First-principles data

With anisotropic Eliashberg theory in r2SCAN, we obtain for Rh<sub>5</sub>NiMg<sub>6</sub> (space group Immm) a r2SCAN superconducting critical temperature from the anisotropic Eliashberg equations with any spin–orbit coupling (SOC) correction applied of 0.0 K.
Calculations on PKU-5 (Al4B6O15) (temperature: 1600) with PET-MAD yield a thermal expansion anisotropy (α<sub>max</sub> − α<sub>min</sub> along the cell axes) from 300 K to 1600 K in MD with a universal potential of 6.3 ppm/K.
Calculations on InRbBr<sub>4</sub> (space group Pnna) with HSE06 yield an atomic volume of 42 A^3/atom.
With optB86b-vdW, we obtain for Ti2CN (space group R-3m) a ρ of 5.19 g/cm^3, a ΔE vs. competing phases of 7 meV atom⁻¹ and an electronic DOS g(E<sub>F</sub>) of 0.34 per eV per atom.
With r2SCAN, we obtain for ZnMg<sub>4</sub>Ca (space group Pmma) a ρ of 2.34 g/cm^3, a ΔE vs. competing phases of 12 meV atom⁻¹, a cohesive energy E<sub>c</sub> of 1.84 eV atom⁻¹ and an electronic DOS g(E<sub>F</sub>) of 0.43 per eV per atom.
With r2SCAN, we obtain for ZrSnO4 (space group P2/c) a high-frequency relative permittivity of 4.38, a lowest optical phonon frequency at Γ of 134 cm^-1, a maximum phonon frequency ω<sub>max</sub> at Γ (with NAC) of 754 cm^-1 and an average polar-mode frequency ⟨ω⟩ of 254 cm^-1.
With r2SCAN+DMFT at 600 K with a fixed double counting, paramagnetic, with an assumed rate for phonons, we obtain for GaCo<sub>4</sub>Fe (space group C2/m) a ρ<sub>DMFT</sub>(600 K) of 105 uOhm cm and a DMFT thermopower in the paramagnetic state at 600 K of -5 μV/K.
Calculations on InLuO<sub>3</sub> (space group Ibca) (temperature: 300) with Boltzmann equation in r2SCAN yield an average lattice thermal conductivity at 300 K (r2SCAN) of 10.35 W m⁻¹ K⁻¹, a lowest directional κ<sub>L</sub> at 300 K (r2SCAN, phonon BTE) of 9.72 W m⁻¹ K⁻¹, a max/min LTC anisotropy at 300 K (DFT-r2SCAN + BTE) of 1.13, an average relative linewidth ⟨Γ/ω⟩ at 300 K from the r2SCAN phonon Boltzmann equation of 1.75 % and a fraction of the phonon thermal conductivity carried by interband tunneling at 300 K (r2SCAN BTE) of 6.26 %.
Calculations on W<sub>2</sub>Ta (space group I4/mmm) (spin-orbit: if heavy) with the bands' velocities (r2SCAN, with PBEsol's spin-orbit correction) yield an intraband plasma energy at the r2SCAN level of 6.35 eV.
With r2SCAN, we obtain for a (40-1)-oriented W<sub>4</sub>Nb surface (space group C2/m) an E<sub>surf</sub> of 3.3 J/m2.
Calculations on β-gallium(III) selenide with an optimally tuned hybrid (PBE-based, with a spin-orbit correction) yield a calculated difference between the minimum direct gap and the fundamental gap with the optimally tuned hybrid functional of 0.00 eV.
With r2SCAN, we obtain for Ti<sub>3</sub>CBi (space group Pm-3m) a G of 38 GPa and a Young's modulus E of 105 GPa.
With HSE06+D3, we obtain for CuPt2S4 (space group P2/m) an atomic volume of 17 A^3/atom.
Calculations on a (010)-oriented GaGd<sub>3</sub>O surface (space group Pnma) with r2SCAN yield an E<sub>surf</sub> of 1.1 J/m2.
With r2SCAN, we obtain for RhTc<sub>8</sub> (space group I4/mmm) an E<sub>form</sub> of 0.0 eV atom⁻¹.
With r2SCAN+D4, we obtain for Er<sub>4</sub>Sb<sub>3</sub>Te (space group Pmmm) a G of 44 GPa and a Young's modulus E of 109 GPa.
Calculations on Co<sub>5</sub>LaGe<sub>3</sub> (space group Cmcm) with r2SCAN yield a G of 51 GPa and a Young's modulus E of 135 GPa.
With Boltzmann equation in r2SCAN+rVV10, with Cd's mass set to 65.4, we obtain for Zn<sub>3</sub>CdTe<sub>4</sub> (space group P-43m) (temperature: 300, mass of: Cd, mass: 65.4) a κ<sub>l</sub>,avg (300 K, BTE, r2SCAN, mass of one element modified) of 10.35 W m⁻¹ K⁻¹, a r2SCAN Boltzmann-transport lattice thermal conductivity κ<sub>l</sub> along the best-conducting direction at 300 K after mass substitution on one element of 10.35 W m⁻¹ K⁻¹, a smallest principal component of the lattice thermal conductivity tensor at 300 K from the Boltzmann transport equation with r²SCAN and a modified mass for one element of 10.35 W m⁻¹ K⁻¹, a κ<sub>lat</sub> anisotropy ratio (max/min) at 300 K from the r2SCAN phonon BTE with mass substitution on a single element of 1.00, a κ<sub>lat</sub> (avg., isotopically pure, 300 K, r2SCAN-BTE, mass of one element modified) of 10.60 W m⁻¹ K⁻¹ and an average frequency-normalised phonon broadening at 300 K from Boltzmann transport in r2SCAN with a modified mass for one element of 1.11 %.
With r2SCAN+D4, we obtain for GeTe2 (space group P63/mmc) an atomic volume of 32 A^3/atom.
With r2SCAN, we obtain for Sc<sub>6</sub>As<sub>5</sub>Se (space group C2/m) a r2SCAN product λ⟨ω²⟩ of EPC constant and mean square phonon frequency of 96 meV² and an Allen-Dynes logarithmic average frequency ω<sub>ln</sub> calculated with the r2SCAN functional of 24.5 meV.
With r2SCAN, we obtain for a (107)-oriented Zn<sub>3</sub>Ag<sub>4</sub> surface (space group I4/mmm) an E<sub>surf</sub> of 0.9 J/m2.
Calculations on AlCo<sub>5</sub>Sc<sub>12</sub> (space group Immm) (wavelength: 633, thickness: 10) with PBEsol yield a color coordinate b* of 3, a chroma C* of 3, a flat-surface solar absorptance of 41 %, a daylight transmittance at a film thickness of 10 nm of 21 %, a width of the energy window where the principal components of Re ε differ in sign of 0.00 eV and a reflectivity difference ΔR between polarisations at λ = 633 nm of 5 points.
With DD-RSH-CAM with spin-orbit coupling, we obtain for ZrPbO<sub>4</sub> (space group P2/c) a calculated excess of the smallest direct bandgap over the fundamental bandgap at the DD-RSH-CAM level of 0.24 eV.
Calculations on Fe<sub>2</sub>CuSr<sub>3</sub>O<sub>8</sub> (space group Pmm2) with r2SCAN+U yield an atomic volume of 12 A^3/atom.
With r2SCAN, we obtain for Hf<sub>2</sub>Te (space group P6<sub>3</sub>/mmc) a ρ of 11.41 g/cm^3, a ΔE vs. competing phases of 85 meV atom⁻¹, a cohesive energy E<sub>c</sub> of 5.49 eV atom⁻¹ and an electronic DOS g(E<sub>F</sub>) of 0.35 per eV per atom.
Calculations on a (112)-oriented Sn<sub>2</sub>Ag<sub>2</sub>Ba surface (space group I4/mmm) with r2SCAN yield a workfunction of 3.9 eV.
Calculations on BeCd<sub>3</sub>Te<sub>4</sub> (space group P-43m) with r2SCAN+rVV10 yield an a-axis lattice thermal conductivity at 300 K (r2SCAN, phonon BTE) of 4.49 W m⁻¹ K⁻¹, a lattice thermal conductivity along the b axis at 300 K (BTE, r2SCAN) of 4.49 W m⁻¹ K⁻¹, a r2SCAN BTE lattice thermal conductivity along c at 300 K of 4.49 W m⁻¹ K⁻¹, a phonon mean free path at 50% cumulative lattice thermal conductivity at 300 K (BTE, r2SCAN) of 68.8 nm, an isotopically pure average lattice thermal conductivity at 300 K (r2SCAN, BTE) of 4.58 W m⁻¹ K⁻¹ and a four-phonon contribution to the total scattering rate of heat-carrying phonons at 300 K (BTE, r2SCAN) of 21.6 %.
With HSE06, we obtain for GdAlO3 perovskite (space group Pnma) a phonon mean free path at which the normalized cumulative κ<sub>L</sub> reaches 0.5 (BTE with HSE06, T = 300 K) of 90.0 nm and a HSE06-BTE ratio of four-phonon to total scattering for heat-conducting modes at T = 300 K of 4.6 %.
Calculations on Sc<sub>2</sub>SbTe (space group P-6m2) with r2SCAN yield a v<sub>F</sub> (rms) of 4.74 10⁵ m/s, a plasma frequency along the a axis of 2.95 eV, a ħω_p,b of 2.95 eV and a plasma frequency along the c axis of 3.73 eV.
Calculations on Ba<sub>4</sub>Sb<sub>2</sub>O (space group I4mm) with HSE06 yield a calculated electronic band gap of 1.2 eV.
Calculations on Al<sub>3</sub>MnTa<sub>2</sub> (space group R-3m) with r2SCAN yield an atomic volume of 15 A^3/atom.
Calculations on InNb<sub>4</sub>Ti (space group C2/m) with r2SCAN yield a G of 49 GPa and a Young's modulus E of 132 GPa.